Computed values

Compound, Symmetry, System, Method, Remark, Result
Zn3SSeTe, Imm2, +1.5% uniaxial strain along [010], r2SCAN, -, "hole effective mass (harmonic mean over directions) 0.298 m0; strain energy per atom 1.271 meV per atom; σ (uniaxial, tension positive) 1.194 GPa"
C₄HN₅, "P2₁/c, monoclinic", +0.5% axial strain in the [100] direction, r2SCAN+D3(BJ)-ATM, -, "hole effective mass (harmonic mean over directions) 5.665 m0; strain energy per atom 0.006 meV per atom; σ (uniaxial, tension positive) 0.052 GPa"
beta-O, R-3m, -1% biaxial strain in the (0001) plane, HSEsol, doubtful, hole effective mass (harmonic mean over directions) 4.776 m0
AgCa₂Cl₆Li, "R3, rhombohedral", "+2% biaxial strain parallel to (0001), zero out-of-plane strain", PBEsol, doubtful, hole effective mass (harmonic mean over directions) 3.497 m0
B₂GaP₃, "Imm2, orthorhombic", -, r2SCAN, -, hole effective mass (harmonic mean over directions) 0.272 m0
C22H14N2O2S, C2/c, -, rVV10, doubtful, hole effective mass (harmonic mean over directions) 6.877 m0
GeO₅Sc₂, "C2/c, monoclinic", -1% axial strain in the [010] direction, SG4, doubtful, hole effective mass (harmonic mean over directions) 2.800 m0
Mg2Al2S3Te2, P-3m1, -, rev-vdW-DF2, -, hole effective mass (harmonic mean over directions) 0.343 m0; Hill-averaged shear modulus G_H 21.13 GPa; VRH Young's modulus 52.97 GPa; elastic stiffness constant C11 87.35 GPa; elastic stiffness constant C12 29.10 GPa